Calculated properties

- CeBaLiCl$_6$ (space group #163): r2SCAN+U separation of the two highest valence bands in the VBM spin channel 0.00 eV, magnitude of the VBM offset between spin channels 2.19 eV
- VGaCs$_2$Br$_6$ (space group #225): r2SCAN+U+rVV10 separation of the two highest valence bands in the VBM spin channel 0.46 eV
- CdCuLiF$_6$ (space group #163): r2SCAN meta-GGA separation of the two highest valence bands in the VBM spin channel 0.00 eV
- VPaO$_4$F (space group #12): r2SCAN meta-GGA separation of the two highest valence bands in the VBM spin channel 2.67 eV
- Fe$_2$O$_3$H$_3$Cl (space group #14): r2SCAN+U separation of the two highest valence bands in the VBM spin channel 0.00 eV, magnitude of the VBM offset between spin channels 0.01 eV
- PaFePb$_2$O$_8$ (space group #65): r2SCAN meta-GGA separation of the two highest valence bands in the VBM spin channel 0.16 eV
- Be$_3$GdAs$_3$ (space group #148): r2SCAN meta-GGA separation of the two highest valence bands in the VBM spin channel 0.00 eV
- MoCrGa$_2$O$_6$ (space group #15): r2SCAN+U separation of the two highest valence bands in the VBM spin channel 0.00 eV
- CrAuSe$_4$ (space group #10): r2SCAN meta-GGA separation of the two highest valence bands in the VBM spin channel 0.55 eV
- CaFe2O4-type Gd$_2$BaO$_4$: r2SCAN meta-GGA separation of the two highest valence bands in the VBM spin channel 0.00 eV
- GdCsSeS (space group #186): r2SCAN+rVV10 separation of the two highest valence bands in the VBM spin channel 0.00 eV
- BaCaMnF7 (space group P21/c): r2SCAN+U separation of the two highest valence bands in the VBM spin channel 0.00 eV
- CuAcSrO$_4$ (space group #63): r2SCAN meta-GGA separation of the two highest valence bands in the VBM spin channel 0.22 eV
- Gd$_2$C$_3$N$_6$ (space group #167): r2SCAN meta-GGA separation of the two highest valence bands in the VBM spin channel 0.00 eV
- MnMg$_3$Se$_4$ (space group #215): r2SCAN+rVV10 separation of the two highest valence bands in the VBM spin channel 0.00 eV
- CrAsO$_4$ (space group #63): r2SCAN+U separation of the two highest valence bands in the VBM spin channel 0.00 eV